DFT results

When rock-salt YbTe is calculated with DFT (r2SCAN), the Debye velocity v<sub>D</sub> is 2.13 km s⁻¹, the highest acoustic velocity v<sub>max</sub> over all propagation directions is 3.69 km s⁻¹, the minimum sound velocity over all directions is 1.65 km s⁻¹, the Z<sub>ac</sub> (polycrystalline) is 26.0 MRayl and the Cahill's glass limit of the phonon thermal conductivity at 300 K is 0.39 W/(m·K).
We ran r2SCAN+U on Ba<sub>3</sub>Mo<sub>2</sub>O<sub>7</sub> (I4/mmm) and found that its bulk elastic modulus is 129 GPa.